Q: What does rev-vdW-DF2 give for the band of the Si-O stretch of OH bonded to Si (mixed with the motion of the slab's own bonds; bend of OH bonded to Si; the higher in wavenumber of 2 such; one mode per cell) at the reacting site before the step O-MoCl4* + H2O → O-MoCl3(OH)* + HCl (earlier: MoCl5 binds at O-H and loses Cl as HCl) on α-cristobalite SiO2(101) with 4.9 single silanols per nm² (1.6 nm² cell) (remark: not checked against measurements)?
A: The IR intensity per cell with the field normal to the surface is 7.9 km/mol.

Q: What does GGA-PBEsol give for the band of the Ge-H stretch of GeH bonded to three Ge (2 modes per cell) at the reacting site after the step SiH3CH3(g) → SiH2CH3* + H* (at two bonded surface atoms (bare Ge and bare Ge)) on Ge(110) slab with H atoms on the remaining surface sites (1.4 nm² cell) (remark: not checked against measurements; the product may have lower forms)?
A: The IR intensity per cell with the field normal to the surface is 23 km/mol.